| crystal | space group | system | theory | remark | result |
|---|---|---|---|---|---|
| AlN | - | N-site Sb, charge +3, spin 3/2, about C3v symmetry, nucleus: N with 4 Al at 1.83 to 1.92 Å, 3.17 Å from the atom with the most spin, mean of 6 alike | r2SCAN on HSE06 geometries | the ground state is unsure; in a test radical the isotropic part was over 25% off the all-electron value | isotropic part of the nitrogen-14 hyperfine tensor 4.14 MHz; ¹⁴N dipolar HFCC A_dip (A∥ = A_iso + 2A_dip) 1.63 MHz |
| BN | F-43m, No. 216 | N on the B site, charge -1, spin 1/2, about Cs symmetry, nucleus: N with 1 N at 1.43 Å and 3 B at 1.54 to 1.61 Å, 2.87 Å from the atom with the most spin, mean of 2 alike | PBEsol on HSE06 geometries | - | isotropic part of the nitrogen-14 hyperfine tensor 3.81 MHz; ¹⁴N dipolar HFCC A_dip (A∥ = A_iso + 2A_dip) 2.80 MHz; ¹⁴N NQCC 3.62 MHz; site spin magnetisation (Voronoi-cell integration) 0.041 electrons |